compound; space group; case; method; remark; result
O vacancy near the interface of SiO2 on Si0.75Ge0.25(110) at the in-plane lattice constant of Si; -; interface 1, 5.1 Å into a-SiO2, site CN = 2 (Si), εF at VBM of Si0.75Ge0.25, μ set by the O2 molecule; HISS; "one site in one model; not checked against measurements"; ΔEf, charge state 0 5.87 eV
near-interface V_Si in a SiO2/Si0.5Ge0.5(001) stack (Si0.5Ge0.5 strained to Si); -; distance 2.2 Å into Si0.5Ge0.5 from interface 1, 2 Ge + 2 Si coordinated site, EF at VBM of Si0.5Ge0.5, elemental Si reference; DFT (r2SCAN); "one site in one model; not checked against measurements"; "ΔEf, charge state -1 1.94 eV; ΔEf, charge state -2 2.43 eV"
molecular O2 interstitial defect in amorphous InZnO (In/Zn = 1/5); -; at a site beside a void where it rests at charge 0 as a triplet O2 molecule, O–Zn bonds of 2.26 Å and 2.24 Å, Fermi level at the conduction band minimum, against O2 gas; DD-PBE0; "a learned potential made the glass; not checked against measurements, and a related check on crystals missed; without dispersion; one site in one model"; "ΔEf (charge -1) 0.02 eV; ΔEf (charge -2) -0.54 eV"
AlH3I adsorbed on Al/Cu-terminated η2-CuAl(001) (axes b < c < a); -; -; r²SCAN+rVV10//rev-vdW-DF2; the same calculation in rev-vdW-DF2 missed its lab check; formation energy (reference species: Al(s), HI(g), H2(g)) -2.99 eV
COOH adsorbed on Ru(10-15) precovered with 1.2 chd per nm²; -; 1.69 nm² cell, chd: 1,3-cyclohexadiene; rev-vdW-DF2; this method missed its lab check on clean surfaces; formation energy referenced to gas-phase H2O, CH4 and H2 0.82 eV
interstitially incorporated C close to where the SiO2 film meets the 4H-SiC(1-100) substrate; -; 1.0 Å into the amorphous SiO2 from interface 2, bonded to 1 C + 1 O at charge +2, bonded to 1 C + 1 O + 1 Si at charge -2, Fermi level at the VBM of 4H-SiC, against graphite; hybrid DFT (HSE06); "one site in one model; not checked against measurements"; "ΔEf, charge state +2 0.76 eV; ΔEf, charge state +1 1.15 eV; ΔEf, charge state -1 5.13 eV"
CH3O(ads) on I-precovered Mo(110) with an I areal density of 5.3 × 10^14 cm⁻²; -; A = 1.12 nm²; rev-vdW-DF2; "this method missed its lab check on clean surfaces; the layer rearranges into a higher form than its reference, and a lower one may exist"; "formation energy referenced to gas-phase CH4, H2O and H2 -0.08 eV; E_ads − E_ads(clean surface), positive if weaker 0.45 eV"
HfC; Fm-3m; neutral Hf vacancy defect; optB86b-vdW on r²SCAN geometries; "not checked against measurements; the vacancy reconstructs"; formation energy referenced to bulk Hf 9.04 eV
adsorbed CH3CCHC on Ir(100); -; -; rev-vdW-DF2; this method missed its lab check; E_f (vs. CH4(g), H2(g)) 3.00 eV
adsorbed CHCHCCHCHC on Pt(111); -; -; RPBE//rev-vdW-DF2; the same calculation in rev-vdW-DF2 missed its lab check; E_f (vs. CH4(g), H2(g)) 8.18 eV
atomic Al adsorbed on Al/Rh-terminated RhAl(110) precovered with 5.9 Al(CH3) per nm²; -; A = 1.01 nm²; rev-vdW-DF2; this method missed its lab check on clean surfaces; "formation energy, Al(s) reference 0.43 eV; E_ads − E_ads(clean surface), positive if weaker 1.03 eV"
SiH3SiH2SiH2 on the Ni-terminated (100) surface of δ-Ni2Si (axes b < a < c) bearing 5.7 Cl atoms per nm²; -; A = 1.05 nm²; rev-vdW-DF2; "this method missed its lab check on clean surfaces; an adsorbate has partly split"; "E_f (vs. SiH4(g), H2(g)) -1.64 eV; E_ads − E_ads(clean surface), positive if weaker 2.10 eV"
near-interface O_i at the GaN(0001)/Al2O3 interface; -; 3.8 Å into the amorphous Al2O3 from interface 1, the Ga face, (0001), of GaN against Al2O3, bonded to 2 Al + 1 Ga at charge 0, bonded to 2 Al + 1 Ga at charge -2, Fermi level at the VBM of GaN, against O2 molecules; DFT (r2SCAN); "one site in one model; includes a wider rearrangement of the stack; the defect moves or rebonds away from this site; not checked against measurements"; ΔEf, charge state -2 1.20 eV
Se on Si's site near the interface of pseudomorphic Si0.75Ge0.25 on Si(001); -; 2.1 Å into the Si0.75Ge0.25 from interface 1, at a site bonded to 4 Si, Fermi level at the VBM of Si0.75Ge0.25, against trigonal Se and Si; HISS; "one site in one model; not checked against measurements"; "ΔEf, charge state +2 0.46 eV; ΔEf, charge state +1 0.98 eV; ΔEf, charge state 0 1.90 eV"
SiI2N(CH3)2 adsorbed on Si-terminated HfSi(210) (axes b < c < a); -; -; rev-vdW-DF2; "this method missed its lab check; some starts fell apart, so it may be short-lived"; ΔE_form against gas-phase CH4, NH3, SiH4, HI and H2 -2.47 eV
single aluminum vacancy near the interface of fully strained Al0.5Ga0.5N on (0001)-oriented GaN; -; 1.0 Å into the Al0.5Ga0.5N from interface 2, the N face, (000-1), of GaN against Al0.5Ga0.5N, at a site bonded to 4 N, Fermi level at the VBM of GaN, against fcc Al; DFT (r2SCAN); "one site in one model; the defect moves or rebonds away from this site; not converged with the cell's size; not checked against measurements"; "ΔEf, charge state +4 9.87 eV; ΔEf, charge state +3 9.34 eV"